Computed values

Formula	Symmetry	Case	Functional	Remark	Substitution energy E_sub [eV]
NiHfP2 (nickel hafnium phosphide)	P4/nmm	Co_Ni, sublattice concentration 1/8	DFT (LDA)	doubtful: it includes the strain energy of another functional's geometry	0.19
La-Au-In compound LaAu3In4	P4/mmm	Pt_Au (5-fold site), sublattice concentration 1/12	DFT-r2SCAN	-	-0.55
CrV2WN4	P-6m2	S substituting for N (next to 3 V and 3 W), 1 in 16	r²SCAN+rVV10	-	3.15
211 MAX phase Ti2AlC	-	Pt_Al, sublattice concentration 1/8	DFT-r2SCAN	-	-0.22
PdAgF4 (palladium silver fluoride)	C2/c	Cl_F (2-fold site), sublattice concentration 1/16	DFT-r2SCAN	-	0.90
Ca2RuAg3O6 (calcium ruthenium silver oxide)	C2/m	Zn_Ag (3-fold site), sublattice concentration 1/9	MACE-MPA-0 (machine-learned potential)	not the ground state	-1.17
AgCuCdGeSe4	I-4	Au_Ag, sublattice concentration 1/4	SevenNet-0 (machine-learned potential)	-	0.27
NbSnS2Se2	P-3m1	Sb_Sn, sublattice concentration 1/4	SevenNet-0 (machine-learned potential)	doubtful: it includes the strain energy of another functional's geometry	0.73